{"formula": "rutile HfO₂", "case": "(001) biaxial strain, ε = -2%", "xc": "TM", "ΔE vs. the undeformed cell [meV/atom]": 12.53, "mean biaxial stress (tension positive) [GPa]": -7.902}
{"formula": "GeS₄Sn", "sg": "I4̄", "case": "(100) biaxial strain, ε = +4.5%", "xc": "PET-OMAD-S (machine-learned potential)", "ΔE vs. the undeformed cell [meV/atom]": 12.26, "mean biaxial stress (tension positive) [GPa]": 1.607}